First-principles data

At the r²SCAN level, Mg<sub>4</sub>AlPS<sub>4</sub> (I-4, no. 82) shows a density-of-states mass of the electrons of 0.69 mₑ, an electron mass in the lightest direction of 0.42 mₑ, an electron mass in the heaviest direction of 0.46 mₑ, an electrons' distance to the next band at their edge of 1.24 eV, a density-of-states mass of the holes of 15.69 mₑ and a hole mass in the lightest direction of 5.90 mₑ.
According to r²SCAN, Be<sub>3</sub>WN<sub>4</sub> (I-42m, no. 121) has a volume of 9 Å³/atom.
According to r²SCAN, Y<sub>4</sub>MgGe<sub>3</sub> (P-31m, no. 162) has a magnetic moment of 0.0 μB/atom.
According to r²SCAN, roquesite (CuInS<sub>2</sub>) has a magnetic moment of 0.0 μB/atom.